First-principles data

crystal, symmetry, method, result
ScTi3Mo2C6, R-3m, DFT (r2SCAN), "minimum over directions of the r2SCAN phonon-limited resistivity ρ at 300 K 87.04 uOhm cm; r2SCAN electrical resistivity anisotropy ratio (max/min) 2.51; r2SCAN electron-phonon resistivity at 77 K in the Ziman approximation 8.08 uOhm cm; temperature coefficient of the phonon-limited resistivity at 300 K in r2SCAN 0.468 % per K; electron transport lifetime τ_tr at 300 K (Drude model, r2SCAN) 5.9 fs; plasma energy ħω_p (r2SCAN) 2.77 eV"
CaBeSi, P63/mmc, DFT (r2SCAN), "minimum over directions of the r2SCAN phonon-limited resistivity ρ at 300 K 53.10 uOhm cm; r2SCAN electrical resistivity anisotropy ratio (max/min) 2.80; r2SCAN electron-phonon resistivity at 77 K in the Ziman approximation 6.19 uOhm cm; temperature coefficient of the phonon-limited resistivity at 300 K in r2SCAN 0.422 % per K; electron transport lifetime τ_tr at 300 K (Drude model, r2SCAN) 19.9 fs; plasma energy ħω_p (r2SCAN) 1.91 eV"
Zr8C3N4, C2/m, DFT (r2SCAN), minimum over directions of the r2SCAN phonon-limited resistivity ρ at 300 K 20.39 uOhm cm
Na2CaSi4, R-3m, DFT (r2SCAN), minimum over directions of the r2SCAN phonon-limited resistivity ρ at 300 K 21.21 uOhm cm